First-principles data

## BiSnAg in F-43m, No. 216, Ca incorporated on the Ag sublattice (CaAg), 1 in 8
r²SCAN results
DOS within ~0.4 eV of E_F: 0.347 states/eV per atom

## Ir2RuTiO8 in Imm2, No. 44
GGA-PBEsol results
DOS within ~0.4 eV of E_F: 0.484 states/eV per atom
G_H: 95.31 GPa
polycrystalline Young's modulus (Hill): 256.5 GPa
ω_max(Γ) of the simulation cell: 743.8 cm⁻¹
energy of mixing ΔE_mix (reference states: RuIrO4 and TiIrO4, both in space group I41md): 17.46 meV/atom
Poisson's ratio (Voigt–Reuss–Hill average): 0.345

## rock-salt LuS in Fm-3m, No. 225
LDA results
DOS within ~0.4 eV of E_F: 0.395 states/eV per atom

## Pt2Ta5Ti in P-4m2, No. 115, neutral Pt vacancy defect (VPt), 32-atom cell
r²SCAN results
DOS within ~0.4 eV of E_F: 0.763 states/eV per atom

## Zr4GaGeC2 in P-6m2
r²SCAN results
DOS within ~0.4 eV of E_F: 0.323 states/eV per atom

## W2Ru3Ir3 in Pm, neutral Ir vacancy (site 2 of 3), 32-atom cell
HSEsol results
DOS within ~0.4 eV of E_F: 0.403 states/eV per atom

## Ni4ZrP2 in P4_2/mnm, No. 136
vdW-DF3-opt2 results
DOS within ~0.4 eV of E_F: 0.700 states/eV per atom

## Al2VTi3C2 in P-3m1, No. 164, Ta incorporated on the Ti sublattice (Ta_Ti) (site 3 of 3), 16.7% Ta
r²SCAN results
DOS within ~0.4 eV of E_F: 0.410 states/eV per atom

## Ga4Zn2Y3 in C2/m, No. 12, Hf incorporated on the Y sublattice (HfY) (site 2 of 2), 1 in 9
r²SCAN results
DOS within ~0.4 eV of E_F: 0.429 states/eV per atom

## Ni6Pd5Mn in Pmm2, No. 25
BEEF-vdW results
DOS within ~0.4 eV of E_F: 1.418 states/eV per atom
spin polarization around the Fermi energy: -47.26 %
largest atomic spin magnetic moment: 3.382 μ_B

## CaTi2O4-type Fe3O4, vanadium incorporated on the Fe sublattice (site 1 of 2), 1 in 18
r²SCAN results
remark: not the ground state
DOS within ~0.4 eV of E_F: 0.323 states/eV per atom
total magnetic moment per cell: 80.89 μ_B
largest atomic spin magnetic moment: 3.976 μ_B

## Ti3CN2 in P4/nmm, No. 129, neutral C vacancy defect (VC), 48-atom cell
MS-B86bl results
DOS within ~0.4 eV of E_F: 0.350 states/eV per atom

## HfPd5CoGe4 in Amm2, No. 38
HISS results
DOS within ~0.4 eV of E_F: 0.279 states/eV per atom

## Sr2AuZn3 in Imm2
vdW-DF3-opt1 results
DOS within ~0.4 eV of E_F: 0.614 states/eV per atom

## Cu2SrO3 in Cmmm, No. 65, C incorporated on the O sublattice (CO) (6-fold site), 5.56% C
HSE results
DOS within ~0.4 eV of E_F: 0.220 states/eV per atom

## ScBaB2O6 in R-3, No. 148
HSE results
DOS within ~0.4 eV of E_F: 0.349 states/eV per atom

## AuRh4Ti3 in R-3m, No. 166
HSE results
DOS within ~0.4 eV of E_F: 0.476 states/eV per atom

## ZnRh2B in P2_1/m, No. 11
GGA-PBEsol results
DOS within ~0.4 eV of E_F: 0.378 states/eV per atom

## AlB2-type ScB2 in P6/mmm, No. 191, Sn incorporated on the Sc sublattice (SnSc), 1 in 8
SCAN+rVV10 results
DOS within ~0.4 eV of E_F: 0.286 states/eV per atom

## PtRu6Ta5 in C2/m, No. 12, neutral Ta vacancy defect (VTa) (site 2 of 3), 24-atom cell
HSE12 results
DOS within ~0.4 eV of E_F: 0.362 states/eV per atom

## PdTiMg in P4/nmm, No. 129, neutral Ti vacancy defect (VTi), 54-atom cell
AM05 results
DOS within ~0.4 eV of E_F: 0.673 states/eV per atom

## SnIn2Ni6Sb in Pmm2, No. 25, neutral Ni vacancy defect (VNi) (next to 2 In, 6 Ni, 2 Sb and 1 Sn), 30-atom cell
GGA-PBEsol results
DOS within ~0.4 eV of E_F: 0.609 states/eV per atom

## Ni3Co3ZrGe6 in P31m, No. 157
TASK results
DOS within ~0.4 eV of E_F: 0.585 states/eV per atom

## Fe3Ge in Fm-3m, No. 225, Al incorporated on the Ge sublattice (AlGe), 1 in 8
r2SCAN+rVV10 results
DOS within ~0.4 eV of E_F: 0.781 states/eV per atom
spin polarization around the Fermi energy: -50.97 %
total magnetic moment per cell: 56.44 μ_B
largest atomic spin magnetic moment: 2.696 μ_B